Computed values

When TaRu2 [P6_422, no. 181] is calculated with PBEsol, the density of states N(E) averaged over approximately E_F ± 0.2 eV is 1.180 states/eV per atom.
We ran OFR2 on SrNiS3 [P63/mmc] and found that its density of states N(E) averaged over approximately E_F ± 0.2 eV is 0.357 states/eV per atom.
When VNi [R-3m, no. 166] is calculated with MS-B86bl, the density of states N(E) averaged over approximately E_F ± 0.2 eV is 1.037 states/eV per atom and the ⟨v_F⟩ is 3.647 10⁵ m/s.
We ran r²SCAN on Ba4Mg3Zn [P4/mmm] (+2.4% biaxial strain in the (001) plane) and found that its density of states N(E) averaged over approximately E_F ± 0.2 eV is 0.804 states/eV per atom, its strain energy is 2.981 meV/atom and its mean biaxial stress (tension positive) is 0.509 GPa.
We ran r²SCAN on La3AuGa5 [P-62m, no. 189] and found that its density of states N(E) averaged over approximately E_F ± 0.2 eV is 0.456 states/eV per atom.
When Pd5In [C2/m, no. 12] is calculated with r2SCAN+SOC, the density of states N(E) averaged over approximately E_F ± 0.2 eV is 0.752 states/eV per atom.
We ran PBEsol on SrEu4Ag5 [P4/mmm] (remark: doubtful) and found that its density of states N(E) averaged over approximately E_F ± 0.2 eV is 1.322 states/eV per atom.
When Ti4NiAg [P4/mmm, no. 123] is calculated with r²SCAN, the density of states N(E) averaged over approximately E_F ± 0.2 eV is 0.663 states/eV per atom.